Relaxed structures from a DFT study of the reaction NH2(g) + H* → NH3(g) (abstraction by a radical) at a surface N atom on H-covered AlN(000-1); H on three top atoms in four

They can include metastable forms, forms that only their symmetry keeps from distorting, and reference structures, such as a clean host or a free molecule. Many lattices were held, and may come from another functional. Learned potentials proposed many of the starting structures, and made any amorphous part.

A slab (48 Al, 29 H and 52 N atoms, net moment 1 μB), relaxed in r2SCAN+rVV10 with the first 45 atoms held:
129
Lattice="10.7519 0 0 -5.3759 9.3114 0 0 0 27.5" pbc="T T F"
H 0.842 0.057 6
H 2.317 0.795 6
H 7.594 2.252 6
H 6.218 3.161 6
H 7.692 3.899 6
H 2.218 5.356 6
H 0.842 6.265 6
H 2.317 7.003 6
H -3.158 8.459 6
N 1.792 0 6.337
N 7.168 3.104 6.337
N 1.792 6.208 6.337
H 7.168 0 6.707
H -0.896 1.552 6.707
H 4.48 1.552 6.707
H 1.792 3.104 6.707
H -0.896 4.656 6.707
H 4.48 4.656 6.707
H -3.584 6.208 6.707
H -0.896 7.76 6.707
H 4.48 7.76 6.707
Al 1.792 0 8.287
Al 7.168 0 8.287
Al -0.896 1.552 8.287
Al 4.48 1.552 8.287
Al 1.792 3.104 8.287
Al 7.168 3.104 8.287
Al -0.896 4.656 8.287
Al 4.48 4.656 8.287
Al -3.584 6.208 8.287
Al 1.792 6.208 8.287
Al -0.896 7.76 8.287
Al 4.48 7.76 8.287
N 3.584 0 8.875
N 8.96 0 8.875
N 0.896 1.552 8.875
N 6.272 1.552 8.875
N -1.792 3.104 8.875
N 3.584 3.104 8.875
N 0.896 4.656 8.875
N 6.272 4.656 8.875
N -1.792 6.208 8.875
N 3.584 6.208 8.875
N -4.48 7.76 8.875
N 0.896 7.76 8.875
Al 8.96 0 10.747
Al 3.584 3.104 10.748
Al -1.792 6.208 10.748
Al 3.578 0 10.762
Al 0.899 1.546 10.762
Al 6.275 1.557 10.762
Al 8.953 3.103 10.762
Al 0.899 4.66 10.761
Al 6.275 4.65 10.762
Al 3.579 6.207 10.761
Al -4.476 7.765 10.762
Al 0.898 7.755 10.761
N 1.792 0 11.393
N 7.168 -0.001 11.368
N -0.896 1.551 11.367
N 4.48 1.552 11.367
N 1.792 3.104 11.367
N 7.168 3.103 11.393
N -0.896 4.656 11.367
N 4.48 4.656 11.367
N -3.583 6.208 11.368
N 1.791 6.208 11.388
N -0.896 7.759 11.368
N 4.48 7.76 11.367
Al 7.158 0 13.243
Al 4.485 1.543 13.241
Al -0.891 1.561 13.242
Al 1.783 3.102 13.241
Al -0.892 4.647 13.241
Al 4.486 4.663 13.242
Al 7.157 6.207 13.242
Al -0.891 7.767 13.243
Al 4.485 7.752 13.241
Al 1.792 0 13.29
Al 7.167 3.104 13.29
Al 1.792 6.208 13.28
N 3.601 -0.001 13.871
N 8.96 0 13.871
N 6.264 1.537 13.87
N 0.888 1.566 13.871
N -1.775 3.104 13.869
N 3.584 3.102 13.866
N 0.89 4.644 13.868
N 6.264 4.67 13.872
N -1.792 6.207 13.871
N 3.596 6.208 13.865
N 6.264 7.745 13.87
N 0.89 7.77 13.873
Al 8.961 0.001 15.729
Al 3.587 3.106 15.726
Al -1.794 6.207 15.728
Al 3.526 6.203 15.75
Al 3.519 0.002 15.762
Al 0.931 1.494 15.763
Al 6.304 1.61 15.761
Al 8.892 3.103 15.758
Al 6.301 4.596 15.766
Al 0.929 4.707 15.754
Al 0.929 7.703 15.762
Al -4.445 7.817 15.761
N 1.793 -0.001 16.306
N -0.895 1.553 16.327
N 4.481 1.552 16.327
N 1.792 3.104 16.323
N 7.169 3.102 16.305
N -0.894 4.655 16.325
N 4.479 4.657 16.322
N 1.795 6.204 16.32
N 7.167 6.207 16.329
N -0.894 7.759 16.328
N 4.479 7.757 16.324
N 1.791 9.31 16.328
H 1.841 3.107 17.347
H 4.428 4.632 17.346
H -0.905 4.662 17.349
H 4.477 7.759 17.348
H 7.18 0.007 17.352
H 9.847 1.541 17.35
H 4.466 1.581 17.351
H -3.576 6.208 17.352
H -0.907 7.75 17.352
H 2.277 5.5 18.234
N 2.67 4.838 18.939
H 2.036 4.903 19.745

A slab (48 Al, 29 H and 52 N atoms, net moment 1 μB), relaxed in r2SCAN+rVV10 with the first 45 atoms held:
129
Lattice="10.7519 0 0 -5.3759 9.3114 0 0 0 27.5" pbc="T T F"
H 0.842 0.057 6
H 2.317 0.795 6
H 7.594 2.252 6
H 6.218 3.161 6
H 7.692 3.899 6
H 2.218 5.356 6
H 0.842 6.265 6
H 2.317 7.003 6
H -3.158 8.459 6
N 1.792 0 6.337
N 7.168 3.104 6.337
N 1.792 6.208 6.337
H 7.168 0 6.707
H -0.896 1.552 6.707
H 4.48 1.552 6.707
H 1.792 3.104 6.707
H -0.896 4.656 6.707
H 4.48 4.656 6.707
H -3.584 6.208 6.707
H -0.896 7.76 6.707
H 4.48 7.76 6.707
Al 1.792 0 8.287
Al 7.168 0 8.287
Al -0.896 1.552 8.287
Al 4.48 1.552 8.287
Al 1.792 3.104 8.287
Al 7.168 3.104 8.287
Al -0.896 4.656 8.287
Al 4.48 4.656 8.287
Al -3.584 6.208 8.287
Al 1.792 6.208 8.287
Al -0.896 7.76 8.287
Al 4.48 7.76 8.287
N 3.584 0 8.875
N 8.96 0 8.875
N 0.896 1.552 8.875
N 6.272 1.552 8.875
N -1.792 3.104 8.875
N 3.584 3.104 8.875
N 0.896 4.656 8.875
N 6.272 4.656 8.875
N -1.792 6.208 8.875
N 3.584 6.208 8.875
N -4.48 7.76 8.875
N 0.896 7.76 8.875
Al 8.96 0 10.747
Al 3.584 3.104 10.748
Al -1.792 6.207 10.748
Al 3.578 0 10.763
Al 0.899 1.546 10.762
Al 6.275 1.557 10.763
Al 8.953 3.103 10.763
Al 0.899 4.66 10.761
Al 6.275 4.65 10.763
Al 3.579 6.207 10.761
Al -4.476 7.765 10.763
Al 0.899 7.755 10.761
N 1.792 0 11.393
N 7.168 -0.001 11.368
N -0.896 1.551 11.367
N 4.48 1.552 11.366
N 1.792 3.104 11.367
N 7.168 3.104 11.394
N -0.896 4.656 11.367
N 4.48 4.656 11.367
N -3.583 6.207 11.367
N 1.792 6.208 11.388
N -0.895 7.759 11.368
N 4.48 7.76 11.367
Al 7.159 0 13.243
Al 4.485 1.543 13.241
Al -0.89 1.561 13.242
Al 1.783 3.102 13.241
Al -0.891 4.647 13.241
Al 4.486 4.663 13.241
Al 7.157 6.207 13.242
Al -0.891 7.767 13.243
Al 4.485 7.752 13.241
Al 1.793 0 13.291
Al 7.167 3.104 13.292
Al 1.792 6.208 13.28
N 8.96 0 13.872
N 6.264 1.536 13.871
N 0.888 1.566 13.871
N -1.774 3.104 13.869
N 3.585 3.102 13.866
N 0.89 4.644 13.868
N 6.263 4.67 13.872
N -1.792 6.207 13.872
N 3.597 6.208 13.867
N 6.263 7.745 13.87
N 0.89 7.77 13.874
N -1.774 9.31 13.871
Al 8.961 0.001 15.73
Al 3.586 3.105 15.726
Al -1.794 6.207 15.73
Al 3.52 0.002 15.762
Al 0.932 1.495 15.763
Al 6.303 1.609 15.762
Al 8.894 3.103 15.759
Al 6.301 4.597 15.766
Al 0.928 4.706 15.753
Al 3.526 6.204 15.752
Al 0.929 7.703 15.763
Al -4.446 7.816 15.76
N -0.894 1.553 16.328
N 4.48 1.552 16.328
N 1.792 3.104 16.322
N 7.17 3.102 16.301
N -0.893 4.655 16.327
N 4.479 4.657 16.324
N 1.795 6.204 16.322
N 7.167 6.207 16.329
N -0.894 7.759 16.329
N 4.479 7.757 16.326
N -3.583 9.31 16.302
N 1.791 9.309 16.329
H 1.844 3.113 17.347
H 4.432 4.627 17.348
H 4.478 7.762 17.35
H 7.18 0.007 17.353
H 9.851 1.542 17.352
H 4.464 1.583 17.352
H -0.903 4.661 17.35
H -3.577 6.207 17.352
H -0.908 7.753 17.353
H 2.237 5.473 18.225
N 2.574 4.783 18.934
H 1.908 4.865 19.712

A slab (48 Al, 29 H and 52 N atoms, net moment 1 μB), relaxed in r2SCAN+rVV10 with the first 45 atoms held:
129
Lattice="10.7519 0 0 -5.3759 9.3114 0 0 0 27.5" pbc="T T F"
H 0.842 0.057 6
H 2.317 0.795 6
H 7.594 2.252 6
H 6.218 3.161 6
H 7.692 3.899 6
H 2.218 5.356 6
H 0.842 6.265 6
H 2.317 7.003 6
H -3.158 8.459 6
N 1.792 0 6.337
N 7.168 3.104 6.337
N 1.792 6.208 6.337
H 7.168 0 6.707
H -0.896 1.552 6.707
H 4.48 1.552 6.707
H 1.792 3.104 6.707
H -0.896 4.656 6.707
H 4.48 4.656 6.707
H -3.584 6.208 6.707
H -0.896 7.76 6.707
H 4.48 7.76 6.707
Al 1.792 0 8.287
Al 7.168 0 8.287
Al -0.896 1.552 8.287
Al 4.48 1.552 8.287
Al 1.792 3.104 8.287
Al 7.168 3.104 8.287
Al -0.896 4.656 8.287
Al 4.48 4.656 8.287
Al -3.584 6.208 8.287
Al 1.792 6.208 8.287
Al -0.896 7.76 8.287
Al 4.48 7.76 8.287
N 3.584 0 8.875
N 8.96 0 8.875
N 0.896 1.552 8.875
N 6.272 1.552 8.875
N -1.792 3.104 8.875
N 3.584 3.104 8.875
N 0.896 4.656 8.875
N 6.272 4.656 8.875
N -1.792 6.208 8.875
N 3.584 6.208 8.875
N -4.48 7.76 8.875
N 0.896 7.76 8.875
Al 8.96 0 10.747
Al -1.793 6.208 10.748
Al 0.9 1.548 10.765
Al 6.276 1.557 10.763
Al 3.583 3.104 10.75
Al 8.952 3.104 10.763
Al 0.899 4.659 10.764
Al 6.276 4.65 10.763
Al 3.579 6.208 10.761
Al -4.477 7.765 10.763
Al 0.898 7.755 10.761
Al -1.797 9.31 10.762
N 7.168 -0.001 11.367
N 4.481 1.55 11.364
N 9.854 1.552 11.365
N 1.792 3.104 11.373
N 7.167 3.104 11.394
N -0.898 4.656 11.365
N 4.481 4.657 11.364
N -3.583 6.208 11.367
N 1.792 6.209 11.387
N -0.896 7.758 11.369
N 4.48 7.761 11.367
N -3.583 9.31 11.391
Al 7.158 0 13.242
Al 4.489 1.538 13.237
Al -0.897 1.56 13.239
Al -0.898 4.648 13.238
Al 4.49 4.668 13.239
Al 7.157 6.207 13.244
Al -0.891 7.767 13.245
Al 4.485 7.752 13.242
Al 1.784 3.102 13.255
Al 7.166 3.105 13.295
Al 1.794 6.214 13.279
Al -3.581 9.306 13.288
N 3.601 -0.001 13.872
N 8.958 -0.001 13.872
N 6.265 1.535 13.87
N 0.882 1.556 13.86
N -1.775 3.104 13.87
N 3.597 3.102 13.853
N 0.884 4.653 13.857
N 6.265 4.672 13.873
N -1.794 6.208 13.873
N 3.597 6.209 13.866
N 6.263 7.744 13.872
N 0.889 7.773 13.873
Al 3.608 3.108 15.721
Al -1.798 6.21 15.733
Al 3.581 9.309 15.731
Al 3.519 0.004 15.765
Al 0.919 1.478 15.762
Al 6.307 1.608 15.762
Al 8.895 3.104 15.762
Al 6.3 4.598 15.772
Al 0.915 4.728 15.753
Al 3.523 6.2 15.756
Al 0.928 7.706 15.764
Al -4.449 7.811 15.763
N 1.785 3.105 16.127
N 9.852 1.549 16.33
N 4.484 1.55 16.329
N 7.17 3.102 16.299
N -0.9 4.659 16.33
N 4.482 4.659 16.323
N 1.792 6.21 16.32
N 7.165 6.207 16.332
N -0.896 7.761 16.33
N 4.477 7.756 16.326
N -3.584 9.305 16.307
N 1.79 9.31 16.331
H 4.406 4.643 17.349
H 4.474 7.758 17.349
H 7.179 0.005 17.354
H 9.847 1.54 17.353
H 4.476 1.581 17.353
H -0.902 4.665 17.354
H -3.579 6.208 17.356
H -0.907 7.752 17.353
H 2.289 5.288 18.239
H 2.338 3.742 18.77
N 2.742 4.663 18.917
H 2.467 4.957 19.848

A slab (48 Al, 29 H and 52 N atoms, net moment 1 μB), relaxed in r2SCAN+rVV10 with the first 45 atoms held:
129
Lattice="10.7519 0 0 -5.3759 9.3114 0 0 0 27.5" pbc="T T F"
H 0.842 0.057 6
H 2.317 0.795 6
H 7.594 2.252 6
H 6.218 3.161 6
H 7.692 3.899 6
H 2.218 5.356 6
H 0.842 6.265 6
H 2.317 7.003 6
H -3.158 8.459 6
N 1.792 0 6.337
N 7.168 3.104 6.337
N 1.792 6.208 6.337
H 7.168 0 6.707
H -0.896 1.552 6.707
H 4.48 1.552 6.707
H 1.792 3.104 6.707
H -0.896 4.656 6.707
H 4.48 4.656 6.707
H -3.584 6.208 6.707
H -0.896 7.76 6.707
H 4.48 7.76 6.707
Al 1.792 0 8.287
Al 7.168 0 8.287
Al -0.896 1.552 8.287
Al 4.48 1.552 8.287
Al 1.792 3.104 8.287
Al 7.168 3.104 8.287
Al -0.896 4.656 8.287
Al 4.48 4.656 8.287
Al -3.584 6.208 8.287
Al 1.792 6.208 8.287
Al -0.896 7.76 8.287
Al 4.48 7.76 8.287
N 3.584 0 8.875
N 8.96 0 8.875
N 0.896 1.552 8.875
N 6.272 1.552 8.875
N -1.792 3.104 8.875
N 3.584 3.104 8.875
N 0.896 4.656 8.875
N 6.272 4.656 8.875
N -1.792 6.208 8.875
N 3.584 6.208 8.875
N -4.48 7.76 8.875
N 0.896 7.76 8.875
Al 8.96 0 10.749
Al -1.792 6.208 10.749
Al 0.895 1.54 10.761
Al 6.284 1.558 10.761
Al 3.584 3.104 10.752
Al 8.955 3.104 10.766
Al 0.895 4.669 10.761
Al 6.283 4.651 10.761
Al 3.574 6.215 10.761
Al -4.477 7.764 10.766
Al 0.899 7.756 10.766
Al -1.802 9.304 10.761
N 1.792 0 11.395
N 7.17 0 11.368
N 4.484 1.545 11.353
N 9.855 1.55 11.368
N 1.784 3.104 11.353
N 7.169 3.104 11.396
N -0.897 4.658 11.367
N 4.484 4.664 11.354
N -3.582 6.208 11.369
N 1.792 6.209 11.395
N -0.897 7.758 11.369
N 4.479 7.762 11.369
Al 4.51 1.501 13.232
Al -0.895 1.559 13.245
Al 1.733 3.105 13.232
Al -0.895 4.65 13.245
Al 4.51 4.708 13.232
Al 7.162 6.213 13.247
Al -0.89 7.763 13.247
Al 4.486 7.756 13.248
Al 1.786 9.309 13.246
Al 1.795 0.003 13.298
Al 7.166 3.105 13.301
Al 1.795 6.206 13.299
N 3.585 3.104 13.609
N 8.96 0.001 13.872
N 6.264 1.533 13.872
N 0.884 1.567 13.87
N -1.774 3.105 13.863
N 0.884 4.642 13.87
N 6.264 4.677 13.874
N -1.792 6.208 13.872
N 3.605 6.211 13.876
N 6.264 7.747 13.868
N 0.889 7.774 13.867
N -1.772 9.309 13.875
Al 8.96 0.002 15.734
Al -1.791 6.207 15.734
Al 3.521 0.019 15.77
Al 0.947 1.507 15.763
Al 6.287 1.617 15.766
Al 8.899 3.105 15.757
Al 6.288 4.592 15.767
Al 0.946 4.702 15.763
Al 3.521 6.19 15.772
Al 0.928 7.706 15.761
Al -4.447 7.817 15.761
N 1.792 0 16.29
N 7.165 0.005 16.325
N -0.889 1.554 16.322
N 7.172 3.104 16.274
N -0.89 4.655 16.322
N 1.791 6.21 16.287
N 7.165 6.205 16.325
N -0.897 7.763 16.325
N 4.479 7.758 16.326
N 1.746 3.105 16.422
N 4.507 1.503 16.451
N 4.508 4.707 16.456
Al 3.591 3.104 16.944
H 7.179 0.005 17.349
H 9.859 1.544 17.346
H -0.895 4.664 17.346
H -3.572 6.208 17.349
H -0.903 7.749 17.349
H 4.712 1.215 17.418
H 1.421 3.105 17.399
H 4.714 4.999 17.421
H 4.477 7.774 17.35
N 3.633 3.097 18.769
H 3.392 2.286 19.323
H 3.445 3.915 19.333

A slab (48 Al, 29 H and 52 N atoms, net moment 1 μB), relaxed in r2SCAN+rVV10 with the first 45 atoms held:
129
Lattice="10.7519 0 0 -5.3759 9.3114 0 0 0 27.5" pbc="T T F"
H 0.842 0.057 6
H 2.317 0.795 6
H 7.594 2.252 6
H 6.218 3.161 6
H 7.692 3.899 6
H 2.218 5.356 6
H 0.842 6.265 6
H 2.317 7.003 6
H -3.158 8.459 6
N 1.792 0 6.337
N 7.168 3.104 6.337
N 1.792 6.208 6.337
H 7.168 0 6.707
H -0.896 1.552 6.707
H 4.48 1.552 6.707
H 1.792 3.104 6.707
H -0.896 4.656 6.707
H 4.48 4.656 6.707
H -3.584 6.208 6.707
H -0.896 7.76 6.707
H 4.48 7.76 6.707
Al 1.792 0 8.287
Al 7.168 0 8.287
Al -0.896 1.552 8.287
Al 4.48 1.552 8.287
Al 1.792 3.104 8.287
Al 7.168 3.104 8.287
Al -0.896 4.656 8.287
Al 4.48 4.656 8.287
Al -3.584 6.208 8.287
Al 1.792 6.208 8.287
Al -0.896 7.76 8.287
Al 4.48 7.76 8.287
N 3.584 0 8.875
N 8.96 0 8.875
N 0.896 1.552 8.875
N 6.272 1.552 8.875
N -1.792 3.104 8.875
N 3.584 3.104 8.875
N 0.896 4.656 8.875
N 6.272 4.656 8.875
N -1.792 6.208 8.875
N 3.584 6.208 8.875
N -4.48 7.76 8.875
N 0.896 7.76 8.875
Al 8.96 0 10.747
Al 3.585 3.104 10.748
Al -1.792 6.208 10.747
Al 3.579 0 10.762
Al 0.899 1.547 10.762
Al 6.275 1.557 10.762
Al 8.954 3.104 10.762
Al 0.899 4.661 10.761
Al 6.276 4.651 10.762
Al 3.579 6.208 10.761
Al -4.476 7.765 10.762
Al 0.899 7.755 10.762
N 1.793 0 11.391
N 7.169 -0.001 11.367
N -0.896 1.551 11.366
N 4.48 1.552 11.366
N 1.792 3.104 11.366
N 7.168 3.104 11.391
N -0.896 4.656 11.366
N 4.48 4.656 11.367
N -3.583 6.208 11.367
N 1.793 6.208 11.391
N -0.895 7.759 11.368
N 4.481 7.76 11.368
Al 7.159 0 13.241
Al 4.486 1.544 13.241
Al -0.891 1.56 13.24
Al 1.784 3.104 13.24
Al -0.891 4.648 13.24
Al 4.486 4.664 13.241
Al 7.158 6.208 13.241
Al -0.89 7.768 13.242
Al 4.486 7.751 13.242
Al 1.794 -0.001 13.286
Al 7.168 3.104 13.288
Al 1.794 6.209 13.285
N 3.601 0 13.872
N 8.961 0 13.871
N 6.265 1.537 13.869
N 0.889 1.564 13.866
N -1.774 3.104 13.868
N 3.585 3.104 13.863
N 0.89 4.644 13.866
N 6.266 4.67 13.869
N -1.791 6.208 13.871
N 3.6 6.208 13.872
N 6.265 7.747 13.872
N 0.89 7.772 13.872
Al 8.959 0 15.727
Al 3.589 3.104 15.724
Al -1.792 6.209 15.728
Al 3.522 0.005 15.763
Al 0.928 1.493 15.755
Al 6.303 1.61 15.76
Al 8.894 3.104 15.756
Al 6.304 4.598 15.761
Al 0.929 4.715 15.755
Al 3.522 6.203 15.764
Al 0.93 7.704 15.762
Al -4.446 7.816 15.761
N 1.793 0.001 16.31
N 7.168 0 16.328
N -0.895 1.553 16.325
N 4.483 1.552 16.321
N 1.787 3.104 16.302
N 7.171 3.103 16.301
N -0.895 4.656 16.325
N 4.483 4.656 16.32
N -3.584 6.208 16.328
N 1.793 6.207 16.311
N -0.895 7.761 16.329
N 4.481 7.76 16.328
H 9.848 1.543 17.349
H 4.462 1.616 17.343
H 1.836 3.106 17.326
H 4.46 4.589 17.341
H -0.904 4.665 17.348
H 7.179 0.005 17.352
H -3.573 6.205 17.352
H -0.903 7.753 17.353
H 4.475 7.771 17.352
N 3.151 3.154 19.08
H 2.62 2.347 19.434
H 2.618 3.962 19.429

A slab (48 Al, 29 H and 52 N atoms, net moment 1 μB), relaxed in r2SCAN+rVV10 with the first 45 atoms held:
129
Lattice="10.7519 0 0 -5.3759 9.3114 0 0 0 27.5" pbc="T T F"
H 0.842 0.057 6
H 2.317 0.795 6
H 7.594 2.252 6
H 6.218 3.161 6
H 7.692 3.899 6
H 2.218 5.356 6
H 0.842 6.265 6
H 2.317 7.003 6
H -3.158 8.459 6
N 1.792 0 6.337
N 7.168 3.104 6.337
N 1.792 6.208 6.337
H 7.168 0 6.707
H -0.896 1.552 6.707
H 4.48 1.552 6.707
H 1.792 3.104 6.707
H -0.896 4.656 6.707
H 4.48 4.656 6.707
H -3.584 6.208 6.707
H -0.896 7.76 6.707
H 4.48 7.76 6.707
Al 1.792 0 8.287
Al 7.168 0 8.287
Al -0.896 1.552 8.287
Al 4.48 1.552 8.287
Al 1.792 3.104 8.287
Al 7.168 3.104 8.287
Al -0.896 4.656 8.287
Al 4.48 4.656 8.287
Al -3.584 6.208 8.287
Al 1.792 6.208 8.287
Al -0.896 7.76 8.287
Al 4.48 7.76 8.287
N 3.584 0 8.875
N 8.96 0 8.875
N 0.896 1.552 8.875
N 6.272 1.552 8.875
N -1.792 3.104 8.875
N 3.584 3.104 8.875
N 0.896 4.656 8.875
N 6.272 4.656 8.875
N -1.792 6.208 8.875
N 3.584 6.208 8.875
N -4.48 7.76 8.875
N 0.896 7.76 8.875
Al 8.963 0.004 10.75
Al 3.579 3.103 10.75
Al -1.792 6.206 10.744
Al 3.574 0.001 10.764
Al 0.899 1.547 10.767
Al 6.275 1.557 10.759
Al 8.957 3.1 10.765
Al 6.274 4.65 10.759
Al 0.901 4.657 10.765
Al 3.578 6.207 10.759
Al -4.476 7.769 10.764
Al 0.9 7.754 10.759
N 1.79 0.003 11.407
N 7.168 0 11.363
N -0.892 1.551 11.382
N 4.48 1.552 11.363
N 1.79 3.099 11.382
N 7.167 3.103 11.387
N -0.897 4.657 11.364
N 4.479 4.655 11.363
N -3.583 6.208 11.362
N 1.793 6.208 11.387
N -0.897 7.759 11.362
N 4.48 7.759 11.363
Al 7.159 0 13.234
Al 4.487 1.548 13.233
Al -0.891 4.647 13.236
Al 4.484 4.663 13.235
Al 7.16 6.205 13.232
Al -0.89 7.764 13.232
Al 4.479 7.75 13.234
Al 1.78 0.019 13.314
Al -0.874 1.562 13.269
Al 1.772 3.088 13.269
Al 7.169 3.103 13.28
Al 1.792 6.206 13.28
N 3.607 0 13.862
N 6.265 1.537 13.865
N -1.781 3.109 13.862
N 3.59 3.103 13.865
N 0.885 4.649 13.862
N 6.264 4.67 13.863
N -1.793 6.209 13.868
N 3.6 6.206 13.866
N 6.26 7.739 13.863
N 0.888 7.773 13.863
N 3.581 9.305 13.865
N 0.887 1.566 13.951
Al 8.948 0.001 15.72
Al 3.588 3.114 15.719
Al 8.885 3.106 15.747
Al 0.93 4.722 15.748
Al -1.788 6.2 15.725
Al -4.471 7.76 15.735
Al -1.799 9.303 15.733
Al 6.31 1.61 15.753
Al 6.304 4.589 15.751
Al 3.513 6.203 15.753
Al 0.936 7.699 15.751
Al 0.916 1.516 15.955
N -3.551 9.253 16.199
N 4.481 1.553 16.327
N 9.8 1.553 16.321
N 7.162 3.103 16.305
N 1.819 3.153 16.321
N -0.894 4.651 16.321
N 4.488 4.663 16.322
N 1.794 6.213 16.305
N 7.169 6.192 16.328
N -0.884 7.75 16.326
N 4.477 7.758 16.329
N 1.78 9.307 16.322
H 9.76 1.58 17.343
H 1.816 3.199 17.343
H -0.893 4.648 17.344
H 4.478 4.647 17.345
H -0.881 7.738 17.349
H 1.799 9.309 17.346
H 4.498 1.575 17.35
H 7.18 6.182 17.351
H 4.448 7.754 17.351
N 1.136 1.132 18.146
H 0.698 0.285 18.512
H 2.088 1.08 18.515
